Calculated properties

revTPSS gives ZrTiCN (space group P4/mmm, no. 123) (-1.5% uniaxial strain along [100]) a density of states within about 0.2 eV of the Fermi level of 0.321 states/eV per atom, a mean Fermi velocity of 6.291 10⁵ m/s, an energy relative to the unstrained cell of 3.574 meV/atom and a uniaxial stress, positive in tension of -6.313 GPa.
PBE+U predicts that LiBVO4 (space group Pnma, no. 62) has a magnetic moment of 0.14 μB per atom.
DFT-PBEsol predicts that W2TaN3 (space group Cm, no. 8) (on the lattice of TaNb2N3) has a density of states within about 0.2 eV of the Fermi level of 0.445 states/eV per atom.
rigid-ion Morse (force field) predicts that GeSi3O8 (space group P3) (+2.4% biaxial strain in the (0001) plane, other dimensions held) (remark: doubtful) has an energy relative to the unstrained cell of 9.643 meV/atom and a mean in-plane stress, positive in tension of 4.070 GPa.